- rhombohedral LaGaO3 [R-3c], Ti substituting for Ga, 25% Ti: GGA-PBEsol net spin magnetic moment per cell 1 Bohr magnetons, maximum atom-resolved spin moment 0.580 Bohr magnetons
- MgBi2O6 [P4_2/mnm], manganese replacing bismuth, on 1 of 8 sublattice sites: PBEsol+SOC net spin magnetic moment per cell 2.018 Bohr magnetons, maximum atom-resolved spin moment 2.117 Bohr magnetons, largest single-atom μ_orb (magnitude) 0.024 Bohr magnetons
- minium (Pb3O4), chromium replacing lead (6-fold site), on 1 of 12 sublattice sites: GGA-PBEsol net spin magnetic moment per cell 2 Bohr magnetons, maximum atom-resolved spin moment 1.669 Bohr magnetons
- NbMoS3Se [Cm], phosphorus replacing selenium (next to 3 Mo), on 1 of 6 sublattice sites: r²SCAN+D3(BJ) (remark: doubtful: two programs disagree under rVV10) net spin magnetic moment per cell 1.68 Bohr magnetons
- Ba4N2FBr [R-3m], carbon replacing nitrogen, on 1 of 8 sublattice sites: LDA net spin magnetic moment per cell 1 Bohr magnetons, maximum atom-resolved spin moment 0.631 Bohr magnetons
- MgMn2O4 [Fddd], titanium replacing manganese, on 1 of 8 sublattice sites: r²SCAN net spin magnetic moment per cell 3 Bohr magnetons, maximum atom-resolved spin moment 4.189 Bohr magnetons
- Li3TaO4 [C2/m], neutral oxygen vacancy (next to 5 Li and 1 Ta), periodic cell with 48 atoms: mBEEF net spin magnetic moment per cell 2 Bohr magnetons, maximum atom-resolved spin moment 0.362 Bohr magnetons
- H3OBr [R3m], nitrogen replacing oxygen, on 1 of 9 sublattice sites: r²SCAN+D3(BJ) net spin magnetic moment per cell 1 Bohr magnetons
- rhombohedral perovskite LaCuO3, gadolinium replacing lanthanum, on 1 of 8 sublattice sites: HSEsol net spin magnetic moment per cell 2.75 Bohr magnetons, maximum atom-resolved spin moment 6.955 Bohr magnetons
- BaMgAsH [P4/nmm], neutral hydrogen self-interstitial, periodic cell with 32 atoms: r²SCAN net spin magnetic moment per cell 1 Bohr magnetons, maximum atom-resolved spin moment 0.207 Bohr magnetons
- ilmenite LiNbO3, tellurium replacing niobium, on 1 of 8 sublattice sites: GGA-PBEsol net spin magnetic moment per cell 1 Bohr magnetons, maximum atom-resolved spin moment 0.136 Bohr magnetons
- Cs4RbKSb2 [P-6m2], neutral antimony vacancy (next to 8 Cs and 3 Rb), periodic cell with 32 atoms: GGA-PBEsol (remark: doubtful: the moment doesn't fit the electron count, so bands are partly filled on this k-mesh) net spin magnetic moment per cell 0.750 Bohr magnetons, maximum atom-resolved spin moment 0.009 Bohr magnetons